First-principles data

crystal & system & functional & remark & result \\
\hline
amorphous SiO$_2$ film surface with an areal OH density of 4.1/nm² & reaction O-H* + Hf(NMe2)4 → O-Hf(NMe2)3* + HNMe2 (Hf(NMe2)4 = tetrakis(dimethylamido)hafnium) at a full inhibitor layer of CF3COOH (bound by CF3COOH + OH* → C2O2F3* + H2O; 3.4 per nm²), 1.45 nm² cell & r2SCAN+rVV10 & not checked against measurements; from a constrained structure, not a true saddle; one patch of a glass that a learned potential made; the slab has a lower form & E$_{TS}$ relative to the separated reactants -0.09 eV; ΔE‡ (from the adsorbed state) 0.57 eV \\
clean TiN (100) facet & reaction [C2H2N3]* + Ru(tmm)(CO)3 → [C2H2N3]Ru(tmm)(CO)2* + CO (Ru(tmm)(CO)3 = tricarbonyl(trimethylenemethane)ruthenium) at a full inhibitor layer of 1,2,4-triazole (bound by triazole → C2H2N3* + ½ H2; 5.6 per nm²), less one molecule per cell,, 1.78 nm² cell & rev-vdW-DF2//r2SCAN+rVV10 & not checked against measurements; its electronic state is in doubt & E$_{TS}$ relative to the separated reactants 0.79 eV; ΔE‡ (from the adsorbed state) 1.50 eV; reaction energy with the products still adsorbed, referenced to the separated reactants 0.31 eV; reaction energy including product desorption, relative to the separated reactants 0.47 eV \\
a-Si:H with 10 at.% H (H$_{12}$Si$_{108}$ model) & reaction Si-Si + H2 → Si-H + H-Si of one molecule with one Si-Si bond, at one 2.37 Å bond picked for a low transition state, with the attacked Si bonded to 4 Si, and the leaving Si to 4 Si at angles of 84°, 121° and 131° to the bond & PBE0-D3(BJ) on r2SCAN+rVV10 geometries & barely checked against measurements; a learned potential made the glass; other bonds change too; some cells of the glass have a lower form; probably about 0.2 eV too low, to judge by coupled cluster on molecules; the highest of 2 saddles; a higher saddle may lie on the way & saddle-point energy (isolated molecule + pristine glass taken as zero) 1.08 eV \\
Mo(110) (clean surface) & reaction MoO2(acac)2 → C10H13MoO6* + H* (by C-H scission; MoO2(acac)2 = bis(acetylacetonato)dioxomolybdenum) at a full inhibitor layer of butanethiol (bound by BuSH → C4H9S* + ½ H2; 5.9 per nm²), 1.54 nm² cell & r2SCAN+rVV10 & not checked against measurements; from a constrained structure, not a true saddle; the inhibitors move aside, over an unknown barrier & E$_{TS}$ relative to the separated reactants 4.09 eV; ΔE‡ (from the adsorbed state) 4.90 eV; transition-state destabilization by the inhibitor (positive if raised), inhibited minus uninhibited surface at their respective best sites 10.62 eV \\
clean Si(001) 2×1 & reaction AsH3(g) → AsH2* + H* (dissociative adsorption) at the two atoms of one dimer (bare Ge and bare Ge), 2.36 nm² cell & HSE06-D3(BJ)//r2SCAN+rVV10 & r2SCAN+rVV10 missed its lab check on barriers & E$_{TS}$ relative to separated reactants -0.24 eV; reverse barrier 1.71 eV \\
Si$_{44}$N$_{62}$H$_{26}$ model of a-SiN:H with 20% hydrogen content & reaction Si-H + H2O → Si-OH + H2 of one molecule with one Si-H bond, at one 1.48 Å bond picked as typical, with the attacked Si bonded to H at 1.48, N at 1.74, N at 1.75 and N at 1.78 Å, and the leaving H to 1 Si & rev-vdW-DF2 on r2SCAN+rVV10 geometries & barely checked against measurements; the glass is a bond-switching model; probably about 0.2 eV too low, to judge by coupled cluster on molecules & saddle-point energy (isolated molecule + pristine glass taken as zero) 1.47 eV; ΔE‡ relative to the molecule's lowest minimum beside the bond 2.12 eV \\
native cobalt oxide, modelled as wurtzite CoO(0001) with 5.7 bridging OH/nm² & reaction MoCl5 → MoCl5* (between the inhibitors) at a full inhibitor layer of aniline (bound by aniline + OH* → C6H6N* + H2O; 3.6 per nm²), 1.40 nm² cell & optB88-vdW//r2SCAN+rVV10 & not checked against measurements; its electronic state is in doubt; the top may be a constrained point on the way into the layer; this method nearly closes the oxide's gap & E$_{TS}$ relative to the separated reactants -1.24 eV \\
amorphous Al$_2$O$_3$ film surface with an areal OH density of 7.2/nm² & reaction Ru(tmm)(CO)3 → Ru(tmm)(CO)2* + CO (Ru(tmm)(CO)3 = tricarbonyl(trimethylenemethane)ruthenium) at a full inhibitor layer of bis(dimethylamino)dimethylsilane (bound by SiMe2(NMe2)2 + H* → SiC4H12N* + C2H7N; 1.8 per nm²), less one molecule per cell,, 1.11 nm² cell & ωB97M-V//r2SCAN+rVV10 & not checked against measurements; an unconfirmed saddle; one patch of a glass that a learned potential made; the slab has a lower form & E$_{TS}$ relative to the separated reactants 0.82 eV; ΔE‡ (from the adsorbed state) 1.70 eV; transition-state destabilization by the inhibitor (positive if raised), inhibited minus uninhibited surface at their respective best sites 0.12 eV \\